formula & space group & system & functional & remark & result \\
\hline
D022 NbPd3 & I4/mmm & - & HSE06 & not checked against measurements & ballistic conductance per area (across the (001) plane) 0.403 ×10¹⁵ S/m²; ballistic conductance per area (across the (100) plane) 0.537 ×10¹⁵ S/m²; ballistic conductance per area (across the (110) plane) 0.583 ×10¹⁵ S/m²; ballistic conductance per area (across the (101) plane) 0.513 ×10¹⁵ S/m²; ballistic conductance per area (across the (111) plane) 0.564 ×10¹⁵ S/m²; ballistic conductance per area (mean over all planes) 0.510 ×10¹⁵ S/m² \\
PtAg3 & Pm-3m & after r2SCAN structural relaxation & LAK & - & ballistic conductance per area (across the (001) plane) 0.691 ×10¹⁵ S/m²; ballistic conductance per area (across the (110) plane) 0.724 ×10¹⁵ S/m²; ballistic conductance per area (across the (111) plane) 0.708 ×10¹⁵ S/m² \\
Y2Ru3Ge5 & Ibam & r²SCAN geometry, c < a < b setting & LAK & - & ballistic conductance per area (across the (111) plane) 0.107 ×10¹⁵ S/m² \\
CsCl-type OsAl & - & - & r²SCAN & not checked against measurements & ballistic conductance per area (across the (001) plane) 1.26 ×10¹⁵ S/m²; ballistic conductance per area (across the (110) plane) 1.36 ×10¹⁵ S/m²; ballistic conductance per area (across the (111) plane) 1.38 ×10¹⁵ S/m²; ballistic conductance per area (mean over all planes) 1.34 ×10¹⁵ S/m² \\
Li2PtIn & F-43m & - & r²SCAN & not checked against measurements & ballistic conductance per area (across the (001) plane) 0.819 ×10¹⁵ S/m²; ballistic conductance per area (across the (110) plane) 0.779 ×10¹⁵ S/m²; ballistic conductance per area (across the (111) plane) 0.785 ×10¹⁵ S/m²; ballistic conductance per area (mean over all planes) 0.793 ×10¹⁵ S/m² \\
HfBe2 & P6/mmm & - & TASK & not checked against measurements; the lattice has imaginary phonons at 295 K in one or more functionals & ballistic conductance per area (across the (0001) plane) 0.920 ×10¹⁵ S/m²; ballistic conductance per area (across the (10-10) plane) 0.753 ×10¹⁵ S/m²; ballistic conductance per area (across the (11-20) plane) 0.765 ×10¹⁵ S/m²; ballistic conductance per area (across the (10-11) plane) 0.890 ×10¹⁵ S/m²; ballistic conductance per area (mean over all planes) 0.838 ×10¹⁵ S/m² \\
1T-TiTe2 & P-3m1 & r2SCAN structure & HSE06 & without dispersion, so weakly bound layers or chains may lie too far apart; the lattice has imaginary phonons at 295 K in one or more functionals & ballistic conductance per area (across the (0001) plane) 0.0506 ×10¹⁵ S/m²; ballistic conductance per area (across the (10-10) plane) 0.182 ×10¹⁵ S/m²; ballistic conductance per area (across the (11-20) plane) 0.185 ×10¹⁵ S/m²; ballistic conductance per area (across the (10-11) plane) 0.168 ×10¹⁵ S/m² \\
Heusler LiAg2In & - & after r2SCAN structural relaxation & r2SCAN + SOC & - & ballistic conductance per area (across the (001) plane) 0.797 ×10¹⁵ S/m²; ballistic conductance per area (across the (110) plane) 0.770 ×10¹⁵ S/m²; ballistic conductance per area (across the (111) plane) 0.797 ×10¹⁵ S/m² \\
TaRhGe & Pnma & r²SCAN geometry, b < a < c setting & PBEsol & - & ballistic conductance per area (across the (001) plane) 0.119 ×10¹⁵ S/m²; ballistic conductance per area (across the (100) plane) 0.129 ×10¹⁵ S/m²; ballistic conductance per area (across the (010) plane) 0.144 ×10¹⁵ S/m²; ballistic conductance per area (across the (110) plane) 0.140 ×10¹⁵ S/m²; ballistic conductance per area (across the (101) plane) 0.120 ×10¹⁵ S/m²; ballistic conductance per area (across the (011) plane) 0.139 ×10¹⁵ S/m² \\
Zr2Si & I4/mcm & - & HSE06 & not checked against measurements & ballistic conductance per area (across the (001) plane) 0.510 ×10¹⁵ S/m²; ballistic conductance per area (across the (100) plane) 0.270 ×10¹⁵ S/m²; ballistic conductance per area (across the (110) plane) 0.270 ×10¹⁵ S/m²; ballistic conductance per area (across the (101) plane) 0.444 ×10¹⁵ S/m²; ballistic conductance per area (across the (111) plane) 0.405 ×10¹⁵ S/m²; ballistic conductance per area (mean over all planes) 0.370 ×10¹⁵ S/m² \\
V2H & I41/amd & r2SCAN structure & PBEsol & - & ballistic conductance per area (across the (001) plane) 0.795 ×10¹⁵ S/m²; ballistic conductance per area (across the (100) plane) 1.10 ×10¹⁵ S/m²; ballistic conductance per area (across the (110) plane) 1.04 ×10¹⁵ S/m²; ballistic conductance per area (across the (101) plane) 0.960 ×10¹⁵ S/m²; ballistic conductance per area (across the (111) plane) 0.994 ×10¹⁵ S/m² \\
pyrite-type PdSb2 & - & after r2SCAN structural relaxation & r2SCAN + SOC & - & ballistic conductance per area (across the (001) plane) 0.223 ×10¹⁵ S/m²; ballistic conductance per area (across the (110) plane) 0.224 ×10¹⁵ S/m²; ballistic conductance per area (across the (111) plane) 0.226 ×10¹⁵ S/m² \\
CaCu5 & P6/mmm & after r2SCAN structural relaxation & r²SCAN & - & ballistic conductance per area (across the (0001) plane) 0.927 ×10¹⁵ S/m²; ballistic conductance per area (across the (10-10) plane) 0.642 ×10¹⁵ S/m²; ballistic conductance per area (across the (11-20) plane) 0.662 ×10¹⁵ S/m²; ballistic conductance per area (across the (10-11) plane) 0.869 ×10¹⁵ S/m² \\
ScCu4Sn & F-43m & after r2SCAN structural relaxation & HSE06 & the lattice has imaginary phonons at 295 K in one or more functionals & ballistic conductance per area (across the (001) plane) 0.588 ×10¹⁵ S/m²; ballistic conductance per area (across the (110) plane) 0.607 ×10¹⁵ S/m²; ballistic conductance per area (across the (111) plane) 0.616 ×10¹⁵ S/m² \\
LuNiSi2 & Cmcm & DFT-r2SCAN optimised structure, a_0 < c_0 < b_0 & LAK & - & ballistic conductance per area (across the (111) plane) 0.561 ×10¹⁵ S/m² \\
LuCu2 & Imma & r²SCAN geometry, a < b < c setting & PBEsol & - & ballistic conductance per area (across the (111) plane) 0.689 ×10¹⁵ S/m² \\
La3Ni2B2N3 & I4/mmm & r2SCAN structure & r2SCAN + SOC & - & ballistic conductance per area (across the (001) plane) 0.284 ×10¹⁵ S/m²; ballistic conductance per area (across the (100) plane) 0.597 ×10¹⁵ S/m²; ballistic conductance per area (across the (110) plane) 0.585 ×10¹⁵ S/m²; ballistic conductance per area (across the (101) plane) 0.588 ×10¹⁵ S/m²; ballistic conductance per area (across the (111) plane) 0.581 ×10¹⁵ S/m² \\
CsCl-type LiPd & Pm-3m & after r2SCAN structural relaxation & HSE06 & - & ballistic conductance per area (across the (001) plane) 0.667 ×10¹⁵ S/m²; ballistic conductance per area (across the (110) plane) 0.690 ×10¹⁵ S/m²; ballistic conductance per area (across the (111) plane) 0.732 ×10¹⁵ S/m² \\
body-centered cubic Li & - & - & RPBE & not checked against measurements & ballistic conductance per area (across the (001) plane) 0.774 ×10¹⁵ S/m²; ballistic conductance per area (across the (110) plane) 0.768 ×10¹⁵ S/m²; ballistic conductance per area (across the (111) plane) 0.792 ×10¹⁵ S/m²; ballistic conductance per area (mean over all planes) 0.775 ×10¹⁵ S/m² \\
PdSn4 & Ccce & r2SCAN structure, axes c < a < b & PBEsol & - & ballistic conductance per area (across the (111) plane) 0.430 ×10¹⁵ S/m² \\
V3CP & Cmcm & r2SCAN structure, axes a < c < b & LAK & - & ballistic conductance per area (across the (111) plane) 0.688 ×10¹⁵ S/m² \\
CaAuCd & Pnma & r²SCAN geometry, b < a < c setting & r²SCAN & - & ballistic conductance per area (across the (001) plane) 0.419 ×10¹⁵ S/m²; ballistic conductance per area (across the (100) plane) 0.392 ×10¹⁵ S/m²; ballistic conductance per area (across the (010) plane) 0.459 ×10¹⁵ S/m²; ballistic conductance per area (across the (110) plane) 0.478 ×10¹⁵ S/m²; ballistic conductance per area (across the (101) plane) 0.410 ×10¹⁵ S/m²; ballistic conductance per area (across the (011) plane) 0.476 ×10¹⁵ S/m² \\
Rh2Si & Pnma & - & PBEsol & not checked against measurements & ballistic conductance per area (across the (001) plane) 0.586 ×10¹⁵ S/m²; ballistic conductance per area (across the (100) plane) 0.578 ×10¹⁵ S/m²; ballistic conductance per area (across the (010) plane) 0.521 ×10¹⁵ S/m²; ballistic conductance per area (across the (110) plane) 0.535 ×10¹⁵ S/m²; ballistic conductance per area (across the (101) plane) 0.593 ×10¹⁵ S/m²; ballistic conductance per area (across the (011) plane) 0.558 ×10¹⁵ S/m² \\
Y2AlGe3 & Pnma & r²SCAN geometry, b < a < c setting & r²SCAN & - & ballistic conductance per area (across the (111) plane) 0.271 ×10¹⁵ S/m² \\
Mg2Rh & I4/mmm & after r2SCAN structural relaxation & r²SCAN & - & ballistic conductance per area (across the (001) plane) 0.643 ×10¹⁵ S/m²; ballistic conductance per area (across the (100) plane) 0.559 ×10¹⁵ S/m²; ballistic conductance per area (across the (110) plane) 0.493 ×10¹⁵ S/m²; ballistic conductance per area (across the (101) plane) 0.552 ×10¹⁵ S/m²; ballistic conductance per area (across the (111) plane) 0.513 ×10¹⁵ S/m² \\
NiPd2Te2 & Ibam & r²SCAN geometry, c < a < b setting & r²SCAN & - & ballistic conductance per area (across the (111) plane) 0.426 ×10¹⁵ S/m² \\
Li2ZnGe & P63/mmc & after r2SCAN structural relaxation & r²SCAN & - & ballistic conductance per area (across the (0001) plane) 0.0634 ×10¹⁵ S/m²; ballistic conductance per area (across the (10-10) plane) 0.178 ×10¹⁵ S/m²; ballistic conductance per area (across the (11-20) plane) 0.178 ×10¹⁵ S/m²; ballistic conductance per area (across the (10-11) plane) 0.166 ×10¹⁵ S/m² \\
LuCd3 & Cmcm & r²SCAN geometry, c < a < b setting & LAK & - & ballistic conductance per area (across the (001) plane) 0.577 ×10¹⁵ S/m²; ballistic conductance per area (across the (100) plane) 0.383 ×10¹⁵ S/m²; ballistic conductance per area (across the (010) plane) 0.445 ×10¹⁵ S/m²; ballistic conductance per area (across the (110) plane) 0.394 ×10¹⁵ S/m²; ballistic conductance per area (across the (101) plane) 0.537 ×10¹⁵ S/m²; ballistic conductance per area (across the (011) plane) 0.566 ×10¹⁵ S/m² \\
Lu3Ir3Ga8 & Immm & r²SCAN geometry, a < b < c setting & r²SCAN & - & ballistic conductance per area (across the (001) plane) 0.249 ×10¹⁵ S/m²; ballistic conductance per area (across the (100) plane) 0.407 ×10¹⁵ S/m²; ballistic conductance per area (across the (010) plane) 0.357 ×10¹⁵ S/m²; ballistic conductance per area (across the (110) plane) 0.403 ×10¹⁵ S/m²; ballistic conductance per area (across the (101) plane) 0.396 ×10¹⁵ S/m²; ballistic conductance per area (across the (011) plane) 0.341 ×10¹⁵ S/m² \\
SrPtSn & Pnma & r²SCAN geometry, b < a < c setting & HSE06 & - & ballistic conductance per area (across the (001) plane) 0.310 ×10¹⁵ S/m²; ballistic conductance per area (across the (100) plane) 0.250 ×10¹⁵ S/m²; ballistic conductance per area (across the (010) plane) 0.340 ×10¹⁵ S/m²; ballistic conductance per area (across the (110) plane) 0.320 ×10¹⁵ S/m²; ballistic conductance per area (across the (101) plane) 0.298 ×10¹⁵ S/m²; ballistic conductance per area (across the (011) plane) 0.348 ×10¹⁵ S/m² \\
LaCu4P3 & P4/nmm & r2SCAN structure & HSE06 & - & ballistic conductance per area (across the (001) plane) 0.147 ×10¹⁵ S/m²; ballistic conductance per area (across the (100) plane) 0.190 ×10¹⁵ S/m²; ballistic conductance per area (across the (110) plane) 0.201 ×10¹⁵ S/m²; ballistic conductance per area (across the (101) plane) 0.199 ×10¹⁵ S/m²; ballistic conductance per area (across the (111) plane) 0.206 ×10¹⁵ S/m² \\
HfCo3B2 & P6/mmm & after r2SCAN structural relaxation & PBEsol & the lattice has imaginary phonons at 295 K in one or more functionals & ballistic conductance per area (across the (0001) plane) 0.966 ×10¹⁵ S/m²; ballistic conductance per area (across the (10-10) plane) 0.390 ×10¹⁵ S/m²; ballistic conductance per area (across the (11-20) plane) 0.388 ×10¹⁵ S/m²; ballistic conductance per area (across the (10-11) plane) 0.849 ×10¹⁵ S/m² \\